Calculated properties

crystal & symmetry & method & result \\
\hline
ThSnN & P4/nmm, no. 129 & r²SCAN+rVV10, from the Fermi surface & mean plasma energy ħω_p 4.52 eV \\
(11-20) ScSbS₃ surface & R3c, no. 161 & r2SCAN meta-GGA & IP 6.62 eV \\